First-principles data

Compound; Space group; Case; Functional; Remark; Highest optical phonon frequency at Γ [cm-1]
hexagonal AsCaCdH; P6₃mc; +1% uniaxial strain along [11-20]; GAM; without LO-TO splitting; 1198